Calculated properties

Within HSE06 ΔSCF on r2SCAN+rVV10 geometries, a surface Al atom (bonded to 3 O, and to O of the adsorbate; 0.3 Å above the adsorbate-free surface's top heavy atom) beside intact adsorbed WOCl4 on clean (0001)-oriented α-Al2O3 surface (areal coverage of 0.73 per square nanometer) (remark: its lab check passed, but had no case like this; partly dissociated, with a bond stretched by over 18%; at best metastable, as a reacted form is lower; a bond of the surface opens) is found to have a XPS chemical shift of Al 2p3/2 from the substrate component of 0.16 eV.